Calculated properties

Formula; Symmetry; Functional; Result
hexagonal Ni6ErSi4; P-6m2; DFT (r2SCAN); "product λ⟨ω²⟩ of EPC constant and mean square phonon frequency in r2SCAN, with any SOC correction 245 meV²; ω_log (r2SCAN, with any SOC correction) 22.4 meV"
K4Na2TeO6; P21/c; r2SCAN+rVV10; "shear modulus μ 29 GPa; modulus of elasticity 74 GPa"